DFT results

LiCu3TiTe4 in P-43m, +4.5% biaxial strain in the (111) plane | HSE06 (remark: without LO-TO splitting) | highest zone-center phonon frequency: 294 cm-1
CuHg2AlS4 in I-42m | HLE17 | computed band gap: 1.06 eV
Co2 In1 Y2 in Immm | PBEsol+DMFT | largest lasting moment of a d shell in the paramagnet: 0.321 μB | largest instantaneous moment of a d shell: 1.486 μB | mass enhancement of the quasiparticles: 1.433
Au2 Cs2 K1 P2 Rb1 in Pm, at a pressure of 4 GPa | LDA | computed smallest direct gap: 0.546 eV
Ag1 Al2 Y1 Zn1 in I4mm, at the lattice parameters of YCuZnAl2 | M11-L | computed band gap: 0.00 eV
Li1 O6 Sc2 Ta1 in P21/c | GGA-PBEsol | volume: 10.9 Å³/atom
NbRh3 in Pm-3m | r²SCAN | density of states within about 0.2 eV of the Fermi level: 0.526 states/eV per atom | mean Fermi velocity: 5.493 10⁵ m/s
Bi2 In2 S5 in P-3m1 | rVV10 | bulk modulus: 44 GPa
C1 O1 Sc2 in R-3m | MACE-MPA-0 (machine-learned potential) | volume: 13.6 Å³/atom
Ba2 Cu1 Mo1 N1 in P4/mmm | GGA-PBEsol | formation energy: 0.06 eV/atom
Au1 Cl1 Rb2 in P4/mmm | GGA-PBEsol (remark: without LO-TO splitting) | highest zone-center phonon frequency: 115 cm-1
TaAl5 in Cm | r²SCAN | formation energy: -0.13 eV/atom
Dy1 N3 Zr2 in P-3m1 | PET-OMat-S (machine-learned potential) | bulk modulus: 206 GPa
L21 ZrPd2In | RPA@r²SCAN | formation energy: -0.77 eV/atom
lithium zinc orthophosphate in I-4, under uniaxial strain of -0.5% in the [100] direction | DD-r²SCANH | computed smallest direct gap: 9.601 eV
calcium metaborate in Cccm | r²SCAN | lattice constant a: 4.041 Å | lattice constant b: 8.139 Å | lattice constant c: 8.173 Å | density: 3.106 g/cm³ | mean distance to the nearest neighbour: 1.611 Å; vs measured: CaB2O4 (calciborite, Pccn): density = 2.885 g/cm³ (X-ray density)